First-principles data

Q: What does GW (G0W0 from PBEsol) give for B2PAs [R3m] (+2.4% biaxial strain in the (10-10) plane)?
A: The theoretical VBM–CBM gap is 1.41 eV.

Q: What does HSEsol give for YIrGe2 [Cmcm] (at 9 GPa)?
A: The theoretical VBM–CBM gap is 0.00 eV.

Q: What does r²SCAN+rVV10 give for CdCr2VO6 [R3] (R3 order with 12% unlike pairs)?
A: The theoretical VBM–CBM gap is 0.00 eV.

Task: estimate the HSE06+D3 result for C4H12Al2B12Cl12 [P2_1/c] (at 3 GPa).
Answer: theoretical VBM–CBM gap 4.39 eV